Ni(CH2CHCH2)2 adsorbed on Ni-terminated δ-Ni2Si(100) (axes b < a < c) by rev-vdW-DF2 (remark: this method missed its lab check) -> energy of adsorption (negative = exothermic) -2.87 eV, E_f [reference phases: Ni(s), CH4(g), H2(g)] 4.45 eV
EtOH adsorbed on bare TiN(100), molecularly adsorbed at 0.86 per nm² by r²SCAN+rVV10 (remark: this method missed its lab check) -> adsorption energy, defined as E(adsorbate/surface) − E(surface) − E(free adsorbate) -0.90 eV